Task: estimate the DFT-PBEsol result for Cs3Cl2Br (Immm) (-2.4% uniaxial strain along [100]).
Answer: electron effective mass 0.39 electron masses

Task: estimate the DFT-PBEsol result for Li6MgF8 (Fm-3m) (+2% biaxial strain in the (110) plane, other dimensions held).
Answer: electron effective mass 0.73 electron masses